Calculated properties

compound; space group; system; functional; D(E) averaged from about 0.2 eV below to about 0.2 eV above EF [states/eV per atom]
La5RuSn2; -; (010)-oriented film, thickness ≈ 12 Å, indices referred to the ordered cell; SG4; 0.976
tetragonal Rh2AgSn2(100) surface; #127; 11.3 Å slab; DFT-HSE06; 0.382